1. amorphous In-Ga-Zn oxide (In:Ga:Zn = 2:3:1), O atom (bonded to 1 In, 2 Ga and 1 Zn; 2.55 Å from the defect) at interstitial H (charge -1; as H on metal; nearest metals In at 2.0 Å, In at 2.0 Å, Ga at 2.6 Å, Zn at 3.2 Å and In at 3.3 Å): LAK on r2SCAN geometries (remark: such values missed their lab check; a learned potential made the glass; usually not the lowest form at this charge) ¹⁷O C_Q 3.27 MHz
2. amorphous oxide with a metal composition of In:Ga:Zn = 1:2:1, O atom (bonded to 2 In and 1 Ga at 1.80 to 2.11 Å), no defects, quench #7: HSE06 on r2SCAN geometries (remark: such values missed their lab check; a learned potential made the glass) ¹⁷O C_Q 5.46 MHz